Calculations on BaZrNi10 (P6/mmm) (+1% biaxial strain in the (0001) plane) with DFT-PBE yield a strain normal to the (0001) plane of -0.648 %.
With DFT-PBE, we obtain for CsRbMg2Cl6 (P-6m2) (-3% biaxial strain in the (0001) plane) a strain normal to the (0001) plane of 0.522 %.
Calculations on CdZn6Se3Te4 (R3m) (+3% biaxial strain in the (0001) plane) with DFT-r2SCAN yield a strain normal to the (0001) plane of -1.786 %.
With DFT-PBEsol, we obtain for SrAg2ZrSn2 (R3m) (-1.6% biaxial strain in the (0001) plane) a strain normal to the (0001) plane of 1.845 %.
Calculations on ilmenite-type MnSnO3 (R-3) (-3% biaxial strain in the (0001) plane) with DFT-PBE yield a strain normal to the (0001) plane of 3.104 %.
Calculations on rhombohedral SrTiNi2Bi2 (R3m) ((0001) plane strained biaxially by -1.6%) with DFT-PBEsol yield a strain normal to the (0001) plane of 1.914 %.
Calculations on GaAlPAs (P3m1) (+1% biaxial strain in the (0001) plane) with DFT-PBEsol yield a strain normal to the (0001) plane of -0.440 %.
With DFT-PBE, we obtain for rhombohedral Cd2In3GaO8 (R-3m) ((0001) plane strained biaxially by -0.8%) a strain normal to the (0001) plane of 0.695 %.
Calculations on rhombohedral TiSiC2 (R3m) ((0001) plane strained biaxially by +2%) with DFT-PBEsol yield a strain normal to the (0001) plane of -1.103 %.
With DFT-PBEsol, we obtain for MgCdZn2O4 (P3m1) (-1.5% biaxial strain in the (0001) plane) a strain normal to the (0001) plane of 1.465 %.
Calculations on hcp titanium ((0001) plane strained biaxially by +0.5%) with DFT-PBE yield a strain normal to the (0001) plane of -0.433 %.
With DFT-PBEsol, we obtain for trigonal GaAlNAs (P3m1) ((0001) plane strained biaxially by +0.8%) a strain normal to the (0001) plane of -0.458 %.
With DFT-PBEsol, we obtain for Pb2MgS2Se (P-3m1) (+2% biaxial strain in the (0001) plane) a strain normal to the (0001) plane of -1.956 %.
With DFT-PBEsol, we obtain for rhombohedral Fe3In2 (R-3m) ((0001) plane strained biaxially by -0.5%) a strain normal to the (0001) plane of 0.247 %.
With DFT-PBE, we obtain for lithium niobate-type TiFeO3 ((0001) plane strained biaxially by +0.5%) a strain normal to the (0001) plane of -0.429 %.
With DFT-PBEsol, we obtain for rhombohedral Zn7S4Se3 (R3m) ((0001) plane strained biaxially by -1.2%) a strain normal to the (0001) plane of 0.797 %.
Calculations on WS2 (P63/mmc) (+3.6% biaxial strain in the (0001) plane) with PBE+D3(BJ) yield a strain normal to the (0001) plane of -1.118 %.
Calculations on rhombohedral MnBi2Se2Te2 (R3m) ((0001) plane strained biaxially by +1%) with PBE+D3(BJ) yield a strain normal to the (0001) plane of -1.067 %.
Calculations on CaCu5-type LaCo5 ((0001) plane strained biaxially by -1%) with DFT-PBEsol yield a strain normal to the (0001) plane of 0.872 %.
With DFT-PBEsol, we obtain for Pt2Si (P-62m) (+2.4% biaxial strain in the (0001) plane) a strain normal to the (0001) plane of -3.721 %.
With DFT-PBEsol, we obtain for trigonal Cd3ZnSe4 (P3m1) ((0001) plane strained biaxially by -2.25%) a strain normal to the (0001) plane of 1.870 %.
Calculations on rhombohedral Li2NbBiO6 (R-3) ((0001) plane strained biaxially by +2.4%) with DFT-PBEsol yield a strain normal to the (0001) plane of -2.293 %.
With DFT-r2SCAN, we obtain for hexagonal HfRhGe (P-62m) ((0001) plane strained biaxially by +1.5%) a strain normal to the (0001) plane of -1.807 %.
With DFT-PBEsol, we obtain for wurtzite SiGe ((0001) plane strained biaxially by +3%) a strain normal to the (0001) plane of -0.852 %.
With rev-vdW-DF2, we obtain for hexagonal V2WMoS8 (P-6m2) ((0001) plane strained biaxially by -1.5%) a strain normal to the (0001) plane of 0.641 %.
With DFT-PBEsol, we obtain for trigonal Na3LiS4 (P3m1) ((0001) plane strained biaxially by +2%) a strain normal to the (0001) plane of -0.770 %.
With DFT-PBE, we obtain for trigonal MgCdZnS3 (P3m1) ((0001) plane strained biaxially by +2.4%) a strain normal to the (0001) plane of -1.695 %.
Calculations on rhombohedral GeSi3 (R3m) ((0001) plane strained biaxially by -1.5%) with DFT-PBEsol yield a strain normal to the (0001) plane of 0.667 %.
With DFT-PBEsol, we obtain for hexagonal Hf3Ti2Ga3 (P63/mcm) ((0001) plane strained biaxially by -1.6%) a strain normal to the (0001) plane of 0.842 %.
With DFT-PBEsol, we obtain for α-aluminium trifluoride (R-3c) ((0001) plane strained biaxially by +3%) a strain normal to the (0001) plane of -0.765 %.
Calculations on rhombohedral Ta7Fe6 (R-3m) ((0001) plane strained biaxially by +1.6%) with DFT-PBEsol yield a strain normal to the (0001) plane of -1.752 %.
With DFT-PBE, we obtain for rhombohedral CdGeN2 (cadmium germanium nitride) (R3m) ((0001) plane strained biaxially by -1%) a strain normal to the (0001) plane of 0.572 %.